Computed values

We ran transition-state theory on optB88-vdW//r2SCAN+rVV10 on the reaction [C5H13O2Si]* + Mo(PhEt)2 → [C5H13O2Si]Mo(PhEt)* + PhEt (Mo(PhEt)2 = bis(ethylbenzene)molybdenum) at a full inhibitor layer of trimethoxy(propyl)silane (bound by Si(nPr)(OMe)3 + H* → SiC5H13O2* + CH4O; 2.8 per nm²) on amorphous SiO2 with 4.1 OH per nm² (1.45 nm² cell, gas at 10 Pa) (remark: not checked against measurements; from a constrained structure, not a true saddle; one patch of a glass that a learned potential made; the slab has a lower form; with estimated vibrations) and found that its log10 of net reaction events per site per second at 150 °C, disregarding competing reactions is -24.9, its log10 of net reaction events per site per second at 250 °C, disregarding competing reactions is -20.5 and its log10 of net reaction events per site per second at 350 °C, disregarding competing reactions is -17.5.